With scalar-relativistic Hartree-Fock, we obtain for an isolated neutral S–Sb atom pair (spin-polarized (unrestricted), lowest state found) (remark: unlike r2SCAN's) a net number of unpaired spins at a separation of 0.4 Å of 3.

Calculations on skutterudite LaOs4P12 (geometry optimized at the r²SCAN level) with PBEsol + Boltzmann transport with a constant mean free path (remark: the same calculation in r2SCAN missed its lab check) yield an apparent carrier conc. n_Hall at 295 K (from magnitude of avg. RH) of 0.687 ×10²² cm⁻³ and a Hall-effect mobility at 295 K per nm of carrier mean free path of 2.09 cm²/Vs.

Calculations on one CH4 molecule in normal-density amorphous SiO2 generated by bond switching with r2SCAN+rVV10 (remark: not checked against measurements; the glass is a bond-switching model) yield a median lowest-site insertion energy E_ins (5 cells, free-gas reference, negative = bound) of -0.31 eV and a dissolution energy at the most favorable site including zero-point energy (referenced to the free gas, negative for binding, median across 5 cells) of -0.26 eV.

With r2SCAN, we obtain for V_Co-V_Si divacancy in CoSi2 (Fm-3m, #225) (remark: this method missed its lab check on diffusion in compounds) a barrier height for migration of 0.97 eV and an Ea of diffusion including the defect formation energy, stoichiometric compound at 300 °C of 4.01 eV.